Calculated properties

With r2SCAN+rVV10, we obtain for CrSb(0001)/Sb₂Te₃(0001) (remark: this method failed a lab check: work of separation) an interfacial work of separation of 1.45 J/m2.
When the interface of InP with CdS is measured, the conduction band offset is 0.3 eV (CdS's edge is the higher, (110) face, crystalline CdS on InP(110), photoemission). Calculations on F-43m CdS(100) on F-43m InP(100), fit 2 with DFT-HSE06 (remark: this method missed its lab check) yield a CBO (CdS − InP) of 0.09 eV.
With r2SCAN+rVV10, we obtain for F-43m YPtSb(110) on Pnma Sb2S3(100) an interfacial work of separation of 1.06 J/m2, a shortest distance across the interface of 2.38 Å and an interfacial dipole shift of -0.78 eV.
Calculations on Ti3AlC2 on AlAs(001) with DFT-r2SCAN yield an interface energy E_int of 0.34 J/m2.
In the lab, Pt on MgO shows a work of adhesion of 1.51 J/m² ((100) face, solid metal particles, ultrahigh vacuum, GISAXS particle shape). With r2SCAN+rVV10, we obtain for Pt(111) on MgO(110) (rock salt structure) (remark: this method failed a lab check: a work of adhesion's change between two substrates) an interfacial work of separation of 2.15 J/m2, an adhesion energy Wad (capped at twice the metal's surface energy) of 2.15 J/m2 and a Young's contact angle of 89 deg.
Calculations on Ni(111) deposited on AlInN₂(010) [wurtzite (10-10)] with r2SCAN+rVV10 with HSE06 band edges (remark: this method failed a lab check: a barrier's change between two metals on one substrate) yield an electron injection barrier of 0.79 eV and a hole injection barrier of 1.73 eV.
Calculations on W on F-terminated diamond(110) with r2SCAN with HSE06 band edges (remark: this method failed its lab check) yield an electron injection barrier of 1.40 eV and a hole injection barrier of 3.90 eV.
With r2SCAN+rVV10, we obtain for YFeO₃(100)/GaP(110) an interfacial work of separation of 1.41 J/m2, a shortest distance across the interface of 1.96 Å and an interfacial dipole shift of -1.26 eV.
With r2SCAN+rVV10, we obtain for GeS(100)/hexagonal MoTe₂(0001) an interfacial work of separation of 0.34 J/m2, a shortest distance across the interface of 3.57 Å and an interfacial dipole shift of 0.08 eV.
With DFT-r2SCAN, we obtain for Nb₅Si₃/GaAs(100) an interface energy E_int of 1.14 J/m2.
Calculations on Se substituting for As at the Au(001)/GaAs(001) interface (at a coverage of 0.78 × 10¹⁴ atoms cm⁻²) with DFT-r2SCAN (remark: an idealized interface; this method failed its lab check on Si and Ge) yield an n-type SBH modulation by the interfacial dopant, relative to the undoped contact of -0.14 eV.
Calculations on Si(111)/NiSi(101) heterointerface with S atoms occupying Si sites (at a coverage of 1.95 × 10¹⁴ atoms cm⁻²) with DFT-r2SCAN (remark: an idealized interface; this method failed its lab check) yield a barrier height for electrons (ΦB,n) of 0.24 eV and a φB,p of 0.54 eV.
Calculations on C2/m Al2O3(100) on Pnma SrRuO3(010) with r2SCAN+rVV10 (remark: this method missed its lab check) yield an out-of-plane static εr of the film of 8.10.
Calculations on a Sr₂SnS₄(010)/ScBO₃(101̄4) stack with r2SCAN+rVV10 with HSE06 band edges yield a VBO (Sr₂SnS₄ − ScBO₃) of 2.60 eV and a CBO (Sr₂SnS₄ − ScBO₃) of -0.13 eV.
With DFT-r2SCAN, we obtain for TiSb/AlGaN₂(0001) an interface energy E_int of 0.27 J/m2.
With DFT-r2SCAN, we obtain for a-ZrO₂ with a largely disordered Ba₃Pt overlayer (remark: a learned potential made the glass) a workfunction of the detached gate metal of 2.412 eV and an unrelaxed work of separation of 2.965 J/m2.
Calculations on Cmcm CaPtO3(010) on Fm-3m ZrO2(111) with r2SCAN+rVV10 yield an interfacial work of separation of 1.59 J/m2, a shortest distance across the interface of 2.05 Å and an interfacial dipole shift of 1.92 eV.
With a dielectric-dependent hybrid with spin–orbit coupling, we obtain for β-Al₁.₅In₀.₂₅Ga₀.₂₅O₃/β-Ga₁.₅Al₀.₅O₃ (substrate: β-Al₁.₅In₀.₂₅Ga₀.₂₅O₃(2̄01)) (remark: this method failed a lab check: barrier for holes) a VBO (β-Al1.5In0.25Ga0.25O3 − β-Ga1.5Al0.5O3) of -0.096 eV.
Calculations on ErAs on GaN(10-10) with r2SCAN with HSE06 band edges (remark: this method failed its lab check; 4f levels left out) yield an electron injection barrier of 1.05 eV and a hole injection barrier of 2.11 eV.
With dielectric-dependent PBE0, we obtain for amorphous La0.6Al0.4O1.5 on monolayer MoS2 (remark: a learned potential made the glass; this method failed its lab check) a calculated Eg of the dielectric of 5.968 eV.
With r2SCAN with HSE06 band edges, we obtain for Re on AlSb(001) (remark: this method failed a lab check: a barrier's change between two contacts on one III–V crystal; this method failed a lab check: a barrier's change between two nitrides or other such compounds on Si or Ge) an electron injection barrier of 1.01 eV and a hole injection barrier of 0.56 eV.
Calculations on Ru(101̄1)/BaCu₂O₂(112) with r2SCAN+rVV10 yield a shortest distance across the interface of 1.96 Å and an interfacial dipole shift of 1.88 eV.
Calculations on an Au₂O₃(110)/SiO₂(100) [P4₃2₁2] stack with r2SCAN+rVV10 with HSE06 band edges yield a VBO (Au₂O₃ − SiO₂) of 1.04 eV and a CBO (Au₂O₃ − SiO₂) of -4.05 eV.
With r2SCAN+rVV10, we obtain for PbS(100)/La₄O₄Se₃(100) an interfacial work of separation of 0.56 J/m2, a shortest distance across the interface of 2.87 Å and an interfacial dipole shift of 0.69 eV.